We ran optB88-vdW//rev-vdW-DF2 on the reaction Cu(acac)* → Cu(CH3C(O)CHC(CH2)O)* + H* on Al/Cu-terminated θ-CuAl2(101) (acac: acetylacetonate) (remark: this method puts whole depositions too far uphill) and found that its reaction energy for separately adsorbed reactants and products is 0.26 eV.